Calculated properties

At the r2SCAN+rVV10//rev-vdW-DF2 level, the splitting of adsorbed MoO into molybdenum and oxygen adatoms on the (110) face of molybdenum already covered with 7.1 carbon atoms per square nanometer (simulation cell of 1.12 nm² in the surface plane) (remark: this method puts whole depositions too far uphill; the surface itself rearranges; the layer rearranges into a higher form than its reference, and a lower one may exist; the layer rearranges into a lower form than its reference; the layer has a lower arrangement that the search missed; the search may have missed a lower arrangement of the layer; may include a further rebuilding of the surface) shows a reaction energy with each species adsorbed separately of -0.18 eV. According to ωB97M-V//r2SCAN+rVV10, the reaction N-H* + Hf(NO3)4 → N-Hf(NO3)3* + HNO3 on β-Si3N4(0001) with 6.0 OH/nm² and 6.0 NH/nm² (lateral cell area: 1.50 nm²) (remark: not checked against measurements; other bonds change too; the slab has a lower form) has a reaction energy with the products still adsorbed, referenced to the separated reactants of -0.17 eV, a reaction energy including product desorption, relative to the separated reactants of 0.46 eV and a desorption energy of the gaseous by-product of 0.63 eV. According to optB88-vdW//rev-vdW-DF2, the reaction Al(C2H5)3Cl* → Al(C2H5)2Cl* + C2H5* on Al-terminated Al3Ta(110) (remark: this method puts whole depositions too far uphill) has a reaction energy with each species adsorbed separately of -0.50 eV. At the rev-vdW-DF2//r2SCAN+rVV10 level, the etch step *ReO3 + *F → ReO3F(g) (the Re is an adatom, and takes F from the terrace) on Re(0001) with 1.0 F per nm² on its terrace (1.05 nm² cell) (remark: not checked against measurements; a structure isn't fully relaxed) shows a reaction energy to the adsorbed product in its lowest form found of 0.27 eV and a desorption energy of the gaseous product relative to its most stable adsorbed state found of 2.34 eV. At the rev-vdW-DF2 level, the reaction Rh(CH2CHCH2)* → Rh* + CH2CHCH2* on Si-terminated MnP-type RhSi(011) (axes b < a < c) (remark: this method puts whole depositions too far uphill) shows a reaction energy with each species adsorbed separately of 0.77 eV. According to RPBE//r2SCAN+rVV10, the reaction BH3(g) → BH2* + H* (dissociative adsorption; BH2 goes to the Ge atom and H to the Si atom) at the two atoms of one dimer (bare Ge and bare Si) on clean Ge(001)-2×1 (2.56 nm² cell) (remark: not checked against measurements; other bonds change too) has a reaction energy relative to the separated reactants of -1.30 eV. At the r2SCAN+rVV10//rev-vdW-DF2 level, Al(C2H5)Cl* → Al(C2H5)* + Cl* on Al/Ni-terminated NiAl(110) (remark: this method puts whole depositions too far uphill) shows a reaction energy with each species adsorbed separately of 0.35 eV. According to optB88-vdW//rev-vdW-DF2, bond scission in Ta(CH3OH)(NH)* to give Ta(NH)* and CH3OH* on the N-terminated ε-TaN(10-11) slab (remark: this method puts whole depositions too far uphill) has a reaction energy with each species adsorbed separately of -0.18 eV.